{"formula": "Co2BPSe6", "sg": "P42nm", "xc": "r2SCAN+rVV10", "E_form [eV atom⁻¹]": -0.17}
{"formula": "NbSnSrN3", "sg": "P21/m", "xc": "DFT-r2SCAN", "E_form [eV atom⁻¹]": -0.86}
{"formula": "NbSn3Te5", "sg": "P312", "xc": "r2SCAN+rVV10", "E_form [eV atom⁻¹]": -0.33}
{"formula": "Ag2SeO4", "sg": "Pnma", "xc": "DFT-r2SCAN", "E_form [eV atom⁻¹]": -0.52, "experimental value": "Ag2SeO4 (Fddd): formation enthalpy = -422.51 kJ/mol (powder, 298 K, solution calorimetry)"}
{"formula": "SiAs2S5", "sg": "P21/c", "xc": "r2SCAN+rVV10", "E_form [eV atom⁻¹]": -0.39}
{"formula": "AlNb2Ti", "sg": "F-43m", "xc": "DFT-r2SCAN", "E_form [eV atom⁻¹]": -0.20}
{"formula": "Zn3CuO3", "sg": "P21212", "xc": "DFT-r2SCAN", "E_form [eV atom⁻¹]": -1.32}
{"formula": "NbTi3P5", "sg": "Pmmn", "xc": "r2SCAN+rVV10", "E_form [eV atom⁻¹]": -1.06}